Simulation summary

a-SiO2 with a surface OH coverage of 4.1 per nm², Mo(CO)6 adsorbed on a full inhibitor layer of 1,2,4-triazole (bound by triazole + OH* → C2H2N3* + H2O; 3.4 per nm²), less one molecule per cell,, in-plane cell area 1.45 nm² by transition-state theory on r2SCAN+rVV10 (remark: not checked against measurements; one patch of a glass that a learned potential made; the slab has a lower form; with estimated vibrations) -> Arrhenius activation energy of molecular desorption at 250 °C 0.58 eV, log10 of the pre-exponential factor for molecular desorption in s⁻¹ at 250 °C 16.4, log10(k_des/s⁻¹) for molecular desorption at 150 °C 9.5, log10(k_des/s⁻¹) for molecular desorption at 250 °C 10.9, log10(k_des/s⁻¹) for molecular desorption at 350 °C 11.7
amorphous Si3N4 surface with 4.3 NH2 nm⁻² and 4.3 NH nm⁻², tetrakis(dimethylamido)molybdenum adsorbed on a full inhibitor layer of acetylacetone (enol) (bound by Hacac + NH2* → C5H7O2* + NH3; 3.4 per nm²), in-plane cell area 1.16 nm² by transition-state theory on r2SCAN+rVV10 (remark: not checked against measurements; one patch of a glass that a learned potential made; the slab has a lower form; with estimated vibrations) -> Arrhenius activation energy of molecular desorption at 250 °C 0.91 eV, log10 of the pre-exponential factor for molecular desorption in s⁻¹ at 250 °C 19.8, log10(k_des/s⁻¹) for molecular desorption at 150 °C 8.9, log10(k_des/s⁻¹) for molecular desorption at 250 °C 11.0, log10(k_des/s⁻¹) for molecular desorption at 350 °C 12.4